{"compound": "R-3m Bi2Te2S(0001) on P21/c TaON(100)", "method": "r²SCAN+rVV10", "work of separation [J/m2]": 0.289, "d_min (film–substrate) [Å]": 3.04, "interface dipole barrier [eV]": -0.322}
{"compound": "hexagonal Sr(0001) on top of CsCl-type YbIn(110)", "method": "r²SCAN+rVV10", "work of separation [J/m2]": 1.28, "d_min (film–substrate) [Å]": 3.43, "work function difference (Sr minus YbIn) [eV]": -0.872}
{"compound": "monoclinic SrNb2O6(010) on top of tetragonal CuAlSe2(110)", "method": "r²SCAN+rVV10", "work of separation [J/m2]": 0.715, "d_min (film–substrate) [Å]": 1.78, "interface dipole barrier [eV]": -1.12}
{"compound": "marcasite-type NiSb2(010) on top of cubic ZrRu(110)", "method": "r²SCAN+rVV10", "work of separation [J/m2]": 2.49, "d_min (film–substrate) [Å]": 2.66, "work function difference (NiSb2 minus ZrRu) [eV]": 0.377}
{"compound": "Im-3m W(110) on P6222 NbGe2(10-10)", "method": "r²SCAN+rVV10", "work of separation [J/m2]": 4.01, "d_min (film–substrate) [Å]": 2.52, "work function difference (W minus NbGe2) [eV]": 0.974}
{"compound": "P63/mmc PdTe(10-11) on P63/mmc Ru(10-10), fit 2", "method": "r²SCAN+rVV10", "work of separation [J/m2]": 2.90, "d_min (film–substrate) [Å]": 2.58, "work function difference (PdTe minus Ru) [eV]": 0.0413}
{"compound": "cubic Cu3NbSe4(110) on top of fluorite ThO2(110)", "method": "r²SCAN+rVV10", "work of separation [J/m2]": 0.918, "d_min (film–substrate) [Å]": 1.88, "interface dipole barrier [eV]": 1.34}
{"compound": "cubic BeSe(110) on top of hexagonal WSe2(0001), lattice match 2", "method": "r²SCAN+rVV10", "work of separation [J/m2]": 0.239, "d_min (film–substrate) [Å]": 3.61, "interface dipole barrier [eV]": -0.0546}
{"compound": "hexagonal Pt2B(0001) on top of hexagonal YCu5(0001)", "method": "r²SCAN+rVV10", "work of separation [J/m2]": 4.25, "d_min (film–substrate) [Å]": 2.67, "work function difference (Pt2B minus YCu5) [eV]": 1.31}
{"compound": "cubic K2PdCl6(111) on top of hexagonal MoSe2(0001)", "method": "r²SCAN+rVV10", "work of separation [J/m2]": 0.308, "d_min (film–substrate) [Å]": 3.64, "interface dipole barrier [eV]": 0.631}
{"compound": "γ-Bi2MoO6(100) on top of zinc-blende BeTe(110)", "method": "r²SCAN+rVV10", "work of separation [J/m2]": 1.12, "d_min (film–substrate) [Å]": 1.52, "interface dipole barrier [eV]": -0.819}
{"compound": "trigonal IrGe4(0001) on top of orthorhombic TiSi(001)", "method": "r²SCAN+rVV10", "work of separation [J/m2]": 2.80, "d_min (film–substrate) [Å]": 2.42, "work function difference (IrGe4 minus TiSi) [eV]": 0.622}
{"compound": "tetragonal SnO2(110) on top of orthorhombic Ca2SnO4(101)", "method": "r²SCAN+rVV10", "work of separation [J/m2]": 1.30, "d_min (film–substrate) [Å]": 1.99, "interface dipole barrier [eV]": 1.23}
{"compound": "face-centered cubic Ag(110) on top of cubic Y2Ti2O7(110)", "method": "r²SCAN+rVV10", "remark": "this method failed a lab check: work of separation", "work of separation [J/m2]": 0.619}
{"compound": "body-centered tetragonal In(001) on top of tetragonal Nb5Te4(110)", "method": "r²SCAN+rVV10", "work of separation [J/m2]": 0.680, "d_min (film–substrate) [Å]": 2.94, "work function difference (In minus Nb5Te4) [eV]": 0.0173}
{"compound": "cubic ZnSe(110) on top of rhombohedral RbTmO2(0001), lattice match 2", "method": "r²SCAN+rVV10", "work of separation [J/m2]": 0.222, "d_min (film–substrate) [Å]": 3.68, "interface dipole barrier [eV]": 2.24}